Simulation summary

ruarsite (RuAsS) in P2_1/c, (11-1) face by r2SCAN+rVV10 (remark: may be polar) -> specific surface energy 1.69 J/m^2